antiparallel bilayer of GaSe sliding from AbbA BaaB to AbbA CbbC stacking, stacking sequence read from the bottom up, capital letters denote anions by r2SCAN+rVV10 (remark: not checked against measurements) => interlayer binding energy (in AbbA BaaB stacking) 14.82 meV/Å², sliding barrier (out of AbbA BaaB stacking) 14.45 meV per unit cell, sliding barrier per area (out of AbbA BaaB stacking) 1.186 meV/Å², sliding barrier (out of AbbA CbbC stacking) 12.42 meV per unit cell
bare W(110), ordered monolayer of the sulfonic acid C12H26O3S (R-SO3H → RSO3* + ½ H2, R = dodecyl), 4.04 molecules per nm², 2 per cell by rev-vdW-DF2 => number of gauche bonds in the tails 0 per cell, mean number of bonds to the surface 3 per molecule, mean bond length from the molecule's O to the surface's W 2.25 Å
pair of neutral Rb and Sn atoms in vacuum, lowest-energy electronic state found by scalar-relativistic r2SCAN => highest occupied orbital energy (1.3 Å apart) -3.01 eV, highest occupied orbital energy (1.4 Å apart) -2.96 eV, highest occupied orbital energy (1.5 Å apart) -2.92 eV, highest occupied orbital energy (1.6 Å apart) -2.89 eV, highest occupied orbital energy (1.8 Å apart) -2.81 eV, highest occupied orbital energy (2 Å apart) -2.73 eV
the reaction (Cp)* → cyclo[CCHCHCHCH]* + H* on Mo(111) by RPBE//rev-vdW-DF2 => activation barrier from the adsorbed reactant 1.05 eV
monoclinic ZrO2 (P21/c), interstitial N atom, charge state -1, at the O site coordinated by 3 Zr at 2.05–2.16 Å by r2SCAN (remark: such values missed their lab check) => initial-state O 1s binding-energy shift from the perfect crystal (one atom 1.5 Å from the defect's centre) 1.54 eV, initial-state O 1s binding-energy shift from the perfect crystal (one atom 2.5 Å from the defect's centre) -0.32 eV, initial-state O 1s binding-energy shift from the perfect crystal (one atom 2.7 Å from the defect's centre, the 3rd highest in value of 3 sorts there) -0.29 eV, initial-state O 1s binding-energy shift from the perfect crystal (one atom 2.7 Å from the defect's centre, the 2nd highest in value of 3 sorts there) -0.20 eV, initial-state O 1s binding-energy shift from the perfect crystal (one atom 2.7 Å from the defect's centre, the highest in value of 3 sorts there) -0.10 eV, initial-state O 1s binding-energy shift from the perfect crystal (one atom 2.8 Å from the defect's centre) -0.19 eV
V_O in amorphous In-Ga-O (In:Ga = 1:1 at. ratio), 180-atom cell, configuration 1 by r2SCAN + transition-state theory (remark: a learned potential made the glass; not checked against measurements) => log10 of the defect's diffusivity in cm²/s (at 100 °C, Fermi level at the conduction band minimum, with trapping at charge 0) -19.9, log10 of the defect's diffusivity in cm²/s (at 200 °C, Fermi level at the conduction band minimum, with trapping at charge 0) -16.0, log10 of the defect's diffusivity in cm²/s (at 300 °C, Fermi level at the conduction band minimum, with trapping at charge 0) -13.5, log10 of the defect's diffusivity in cm²/s (at 400 °C, Fermi level at the conduction band minimum, with trapping at charge 0) -11.8
InGaZnO4 with an amorphous structure, O atom (bonded to 2 In and 2 Zn; 3.75 Å from the defect) at interstitial H (charge -1; as H on metal; nearest metals Ga at 1.6 Å, Zn at 1.8 Å, Zn at 2.9 Å, Ga at 3.1 Å and Zn at 3.5 Å) by HSE06 on r2SCAN geometries (remark: such values missed their lab check; a learned potential made the glass; usually not the lowest form at this charge; includes a lasting rearrangement of the glass) => quadrupole coupling C_Q of ¹⁷O -3.29 MHz
intermediate 1 in the scission of the Ge-O bond of GeO2 (cluster model Ge(OH)F2-OGe(OH)3) by HF in an aqueous medium, 3 further explicit waters, etchant at 1 mol/L, associative path; at this point: adduct by B3LYP-D4/C-PCM => Ge-O distance (bond to the leaving group) 1.786 Å
gas-phase dissociative ionization e⁻ + InMe(NHMe) → In(NHMe)⁺ + CH3 + 2 e⁻ by CCSD(T)//ωB97X-D3(BJ) (remark: not checked against measurements) => thermochemical threshold energy at 0 K 8.09 eV
bilayer WSe2 (bottom)/WSSe (top, Se-W-S going up) with stacking sequence AbA CaC, stacking sequence read from the bottom up, capital letters denote anions, lattice-matched by strain by optB86b-vdW (remark: not checked against measurements) => valence band maximum relative to the vacuum above -5.830 eV, conduction band minimum relative to the vacuum above -4.455 eV
one extra Rh atom in amorphous SiC:H containing 42% H, q = +3 e, Fermi level in mid-gap, arithmetic mean over the global-minimum sites of the cells by PBEsol on r2SCAN geometries (remark: not checked against measurements; the glass is a bond-switching model; charge or spin leaves the guest in some cells) => solution energy (against bulk Rh) 5.28 eV, solution energy (against a free Rh atom) -1.39 eV
gaseous WFCl2, name: dichlorofluorotungsten by ωB97M-V//ωB97X-D3(BJ) (remark: not checked against measurements) => vertical ionization energy 8.66 eV, vertical electron affinity 1.37 eV
SiO2 (P3121), α-quartz type, under purely uniaxial tensile stress along [0001] by r2SCAN => volume change (at 27.5% tensile strain) 11.1 %, volume change (at 30% tensile strain) 11.3 %, volume change (at 32.5% tensile strain) 11.8 %, volume change (at 35% tensile strain) 12.2 %, volume change (at 37.5% tensile strain) 12.5 %, volume change (at 40% tensile strain) 13.2 %
fluorinated α-Al2O3(0001), with 15.3 F per nm², reaction AlCl* + F* + HCl(g) → AlCl2* + HF(g) at a top Al atom (originally bonded to 3 O and 3 F), 1.37 nm² cell by ωB97M-V//r2SCAN+rVV10 (remark: not checked against measurements; a state may be metastable) => reaction energy of the ligand's uptake 1.25 eV
Si3N4 (P63/m), beta-Si3N4 structure type, [0001] compression test, cell otherwise relaxed by r2SCAN (remark: past the first instability in r2SCAN) => distance between the Si-N neighbours that the load stretches most (at 12% compressive strain) 1.726 Å, distance between the Si-N neighbours that the load stretches most (at 14% compressive strain) 1.727 Å, distance between the Si-N neighbours that the load stretches most (at 16% compressive strain) 1.726 Å, distance between the Si-N neighbours that the load stretches most (at 18% compressive strain) 1.725 Å, distance between the Si-N neighbours that the load stretches most (at 20% compressive strain) 1.725 Å, distance between the Si-N neighbours that the load stretches most (at 22% compressive strain) 1.725 Å
reaction Ni(Me-amd)* + H* → Ni* + HMe-amd* on Al/Ni-terminated NiAl(110), HMe-amd: N,N'-dimethylacetamidine, Me-amd: N,N'-dimethylacetamidinate by harmonic transition-state theory on rev-vdW-DF2 (remark: this method missed its lab check on barriers; the saddle is only one stage's, and another may be higher; DFT didn't follow the whole path) => log10 of the forward rate constant in s⁻¹ (200 °C, per site at unit coverages) 1.8, log10 of the forward rate constant in s⁻¹ (300 °C, per site at unit coverages) 3.8, log10 of the forward rate constant in s⁻¹ (400 °C, per site at unit coverages) 5.2, log10 of the backward rate constant in s⁻¹ (300 °C, per site at unit coverages) 11.4
gas-phase reaction InCl2(NCO) → InCl2 + NCO by a collision-limit estimate on PBE0-D3(BJ) (remark: not checked against measurements) => log10 of an upper bound on the high-pressure rate constant in s⁻¹ (200 °C) -18.4, log10 of an upper bound on the high-pressure rate constant in s⁻¹ (300 °C) -12.0, log10 of an upper bound on the high-pressure rate constant in s⁻¹ (400 °C) -7.5
pristine m-WO3(001), ordered monolayer of the thiol C12H10S (R-SH → RS* + H*, R = biphenyl-4-yl, H* on a surface anion), 3.69 molecules per square nanometre, with 2 in the computational cell by optB88-vdW on rev-vdW-DF2 geometries (remark: this kind of calculation missed its lab check; such changes were mostly too negative; protons moved, so the layer isn't quite the equation's product) => change in work function on coating (the step in the vacuum level, with no band bending) -1.99 eV
the reaction IrO(cod)* → Ir(cod)* + O* on Ir(211), cod: 1,5-cyclooctadiene by rev-vdW-DF2 => Ir-O distance in the transition state (breaking bond) 2.77 Å, magnitude of the transition state's imaginary frequency (rigid slab) 120 cm-1, net Bader charge on the adsorbate in the transition state -0.38 e, zero-point correction to the forward barrier 0.01 eV
monoclinic HfO2, substitutional Sn on the Hf site, defect charge -1, electron spin 1/2, point symmetry ~C1 by HSE06 (remark: this charge is never the stable one) => net spin on all the Hf atoms 0.08 electrons, net spin on all the O atoms 0.50 electrons, net spin on all the Sn atoms 0.41 electrons
the gas-phase dissociative electron attachment e⁻ + InMe(NHtBu) → InMe + NHtBu⁻ by r2SCAN-D4//ωB97X-D3(BJ) (remark: not checked against measurements) => thermochemical threshold energy at 0 K 0.75 eV
gas-phase DEA reaction CHBr2 + e⁻ → CBr2⁻ + H by r2SCAN-D4//ωB97X-D3(BJ) (remark: not checked against measurements) => thermochemical threshold energy at 0 K 1.70 eV
H incorporated interstitially just under the mixed Ni–Si termination of NiSi(111), axes b < a < c, 1.3 H atoms/nm², most stable site up to 2.15 Å deep by rev-vdW-DF2 => height of H above the clean surface's top atoms -1.20 Å, distance from H to the nearest Ni 1.56 Å, distance from H to the nearest Si 1.81 Å, Bader charge of H -0.32 e
gas-phase reaction e + SiHBrI → SiBrI + H⁺ + 2e by r2SCAN-D4//ωB97X-D3(BJ) (remark: not checked against measurements) => thermochemical threshold energy at 0 K 15.85 eV
RhAl (Pm-3m), unsupported 1.94-nm-thick nanosheet with (100) faces, made, 13-atomic-layer slab with two Al-terminated surfaces by PBEsol on rescaled r2SCAN geometries (remark: not checked against measurements) => excess energy over the bulk crystal (0 K, surplus atoms referred to Al metal) 0.150 eV/atom, excess energy per nominal surface area (0 K, surplus atoms referred to Al metal) 1.77 J/m²
O vacancy with 2 added H atoms near the amorphous Al2O3/amorphous InGaZn4O7 interface, 0.7 Å into the a-Al2O3 from interface 1 by HISS (remark: one site in one model; includes a wider rearrangement of the stack; a lower structure may be missing; the passivant doesn't stay bonded at the defect; not checked against measurements) => binding energy (positive if bound) relative to 2 free H atoms (Fermi level at the VBM of amorphous InGaZn4O7) 11.48 eV, binding energy (positive if bound) relative to 2 free H atoms (Fermi level at mid-gap of amorphous InGaZn4O7) 8.09 eV
elementary step Al(CH3)3Cl* + * → Al(CH3)3* + Cl* on Rh(211) by r2SCAN+rVV10//rev-vdW-DF2 (remark: the same calculation in rev-vdW-DF2 missed its lab check; a pose with a barely broken bond is lower; the saddle is mainly another motion than the bond's breaking; the slab's lower magnetic state isn't used; further bonds break past the saddle) => activation barrier from the adsorbed reactant 0.22 eV
clean TiN(100) slab, surface Ti atom (bonded to 5 N, and to Cl of the adsorbate; 0.1 Å below the adsorbate-free surface's top heavy atom; one of 3 alike) beside reacted SiHCl3 (split into Cl2HSi (on Ti) and Cl (on Ti)), 0.86 nm⁻² coverage by RPBE ΔSCF on r2SCAN+rVV10 geometries (remark: its lab check passed, but had no case like this; other products may be lower) => core-level Ti 2p3/2 binding-energy shift (relative to the substrate's own line) 0.20 eV
otherwise saturated H/Si(110) surface, reaction Si3H8(g) → Si3H7* + H* (dissociative adsorption) at two bonded surface atoms (bare Si and bare Si), in-plane supercell area of 1.25 nm² by HSE06-D3(BJ)//r2SCAN+rVV10 with a CCSD(T) cluster correction (remark: not checked against measurements) => adsorption energy before reaction (negative if bound) -0.66 eV, reaction energy (from the separated reactants to the product) -2.59 eV
elementary step *(CH3)3CN → *CH3C(CH2)(CH3)N + *H on tetragonal-phase MoSi2(110) with mixed Mo/Si termination by RPBE//rev-vdW-DF2 (remark: not checked against measurements) => reaction energy (each species adsorbed separately) 0.68 eV
4H-SiC (P63mc), complex of substitutional F on the C site and the Si vacancy, 4H polytype, charge +1, spin 1, on the hexagonal site of Si and the quasi-cubic site of C, about Cs symmetry, nucleus: C with 3 Si at 1.83 Å, with the most spin, mean of 3 alike by HSE06 => principal ¹³C hyperfine value (smallest in size) 44.9 MHz, principal ¹³C hyperfine value (middle in size) 45.6 MHz, principal ¹³C hyperfine value (largest in size) 115 MHz, core-polarization part of the isotropic ¹³C hyperfine coupling -26.2 MHz
post-reaction complex for the gas-phase ligand metathesis NbI5 + AlCl3 → NbClI4 + AlCl2I, spin singlet by ωB97X-D3(BJ) => Al-I distance (bond that the reaction forms) 2.44 Å, Al-I Mayer bond order (bond that the reaction forms) 1.22